Computed values

LAK on r2SCAN geometries gives a Zn atom (bonded to 4 O at 1.94 to 2.02 Å) in amorphous In-Ga-Zn-O (In:Ga:Zn = 1:3:6) (defect-free, quenched sample 5) (remark: such values missed their lab check; a learned potential made the glass) a quadrupole coupling C_Q of ⁶⁷Zn of 18.7 MHz.

LAK on r2SCAN geometries predicts that a Zn atom (bonded to 4 O at 1.96 to 2.11 Å) in amorphous oxide of In and Zn in the atomic ratio 1:2 (defect-free, quenched sample 5) (remark: such values missed their lab check; a learned potential made the glass; the sign means little, as η is near 1) has a quadrupole coupling C_Q of ⁶⁷Zn of 23.2 MHz.

r2SCAN with semicore states predicts that a Zn atom (bonded to 4 O at 1.94 to 2.10 Å) in amorphous oxide of In and Zn in the atomic ratio 1:1 (defect-free, quenched sample 5) (remark: such values missed their lab check; a learned potential made the glass) has a quadrupole coupling C_Q of ⁶⁷Zn of 20.1 MHz.

HSE06 on r2SCAN geometries predicts that a Zn atom (bonded to 4 O; 3.45 Å from the defect) at an O vacancy (charge +2; the missing O was bonded to 4 Zn; nearest metals Zn at 2.2 Å, Zn at 2.2 Å, Zn at 2.3 Å, Zn at 2.6 Å and In at 2.9 Å) in amorphous oxide of In and Zn in the atomic ratio 1:5 (remark: such values missed their lab check; a learned potential made the glass) has a quadrupole coupling C_Q of ⁶⁷Zn of 12.1 MHz.

r2SCAN predicts that a Zn atom (bonded to 3 O; 2.81 Å from the defect) at an O vacancy holding two H (charge 0; as two H on metals; the missing O was bonded to 1 Ga and 3 Zn; nearest metals Zn at 1.6 Å, Ga at 2.0 Å, Zn at 2.2 Å, Zn at 2.3 Å and Ga at 3.3 Å) in amorphous oxide of Ga and Zn in the atomic ratio 1:5 (remark: such values missed their lab check; a learned potential made the glass) has a quadrupole coupling C_Q of ⁶⁷Zn of 58.7 MHz and a field-gradient asymmetry η of 0.11.

HSE06 on r2SCAN geometries predicts that a Zn atom (neighbours O at 1.94, 2.00 and 2.04 Å; H at 1.58 Å; nearest metal Zn at 2.95 Å; 1.58 Å from the defect) at interstitial H (charge -1; as H on metal; nearest metals Zn at 1.6 Å, In at 1.9 Å, Zn at 2.4 Å, Zn at 3.1 Å and Zn at 3.4 Å) in amorphous oxide of In and Zn in the atomic ratio 1:3 (remark: such values missed their lab check; a learned potential made the glass; usually not the lowest form at this charge; the sign means little, as η is near 1) has a quadrupole coupling C_Q of ⁶⁷Zn of 16.1 MHz and a field-gradient asymmetry η of 0.92.

HSE06 on r2SCAN geometries predicts that a Zn atom (bonded to 5 O; 4.00 Å from the defect) at interstitial H (charge -1; as H on metal; nearest metals Zn at 1.6 Å, Zn at 1.6 Å, Ga at 3.0 Å, Zn at 3.5 Å and Zn at 3.6 Å) in amorphous oxide of Ga and Zn in the atomic ratio 1:2 (remark: such values missed their lab check; a learned potential made the glass; usually not the lowest form at this charge; includes a lasting rearrangement of the glass) has a quadrupole coupling C_Q of ⁶⁷Zn of 18.5 MHz.

LAK on r2SCAN geometries gives a Zn atom (bonded to 5 O at 2.03 to 2.12 Å) in amorphous In-Ga-Zn oxide (In:Ga:Zn = 5:1:3) (defect-free, quenched sample 5) (remark: such values missed their lab check; a learned potential made the glass) a quadrupole coupling C_Q of ⁶⁷Zn of 16.7 MHz.

r2SCAN with semicore states gives a Zn atom (bonded to 4 O at 1.92 to 2.08 Å) in amorphous oxide of Ga and Zn in the atomic ratio 1:1 (defect-free, quenched sample 6) (remark: such values missed their lab check; a learned potential made the glass) a quadrupole coupling C_Q of ⁶⁷Zn of -16.3 MHz.

HSE06 on r2SCAN geometries predicts that a Zn atom (bonded to 4 O and 1 H; to 4 O without the defect; 2.12 Å from the defect) at an O vacancy with one H 2.1 Å away (charge -1; as H on metal; the missing O was bonded to 3 In and 1 Zn; the metals nearest to the vacant site are Zn at 1.7 Å, In at 1.7 Å, In at 2.1 Å, In at 2.6 Å and Zn at 3.6 Å) in amorphous In-Ga-Zn oxide (In:Ga:Zn = 2:1:2) (remark: such values missed their lab check; a learned potential made the glass; it may ionize in a larger cell; metals trap two of the electrons, and in HSE06 such forms are almost never as stable as charge +1) has a quadrupole coupling C_Q of ⁶⁷Zn of 19.0 MHz.

r2SCAN with semicore states predicts that a Zn atom (bonded to 4 O at 1.94 to 2.04 Å) in amorphous In-Ga-Zn-O (In:Ga:Zn = 3:2:1) (defect-free, quenched sample 6) (remark: such values missed their lab check; a learned potential made the glass) has a quadrupole coupling C_Q of ⁶⁷Zn of -10.0 MHz.

HSE06 on r2SCAN geometries gives a Zn atom (bonded to 5 O; 2.34 Å from the defect) at interstitial H (charge +1; as a hydroxyl; nearest metals Zn at 2.3 Å, In at 2.6 Å, Ga at 2.8 Å, Zn at 2.9 Å and Ga at 2.9 Å) in amorphous In-Ga-Zn-O (In:Ga:Zn = 1:3:2) (remark: such values missed their lab check; a learned potential made the glass; includes a lasting rearrangement of the glass) a quadrupole coupling C_Q of ⁶⁷Zn of 16.7 MHz.